compound & symmetry & case & theory & result \\
\hline
Os$_{3}$NiSb$_{3}$As$_{5}$ & Pm & (001) in-plane biaxial strain of -2% & PBE & distance from As to its farthest first-shell neighbor 2.655 Å; strain component in the direction normal to (001) 0.982 % \\
HfSiC$_{2}$ & P3m1 & under +2.25% shear between [1$\bar{1}$00] and [0001] & PET-OMat-S (machine-learned potential) & elastic strain energy 0.466 meV atom⁻¹; shearing stress 0.426 GPa \\